Task: estimate the DFT (PBE) result for cubic aluminum nitride (space group No. 216) (remark: doubtful).
Answer: hole effective mass m_h* harmonically averaged over directions 0.652 m_e

Q: What does DFT (PBEsol) give for Sn₂Cu₃Au₃ (space group No. 38) (under uniaxial strain of +3% in the [100] direction)?
A: The calculated band-gap energy is 0.00 eV.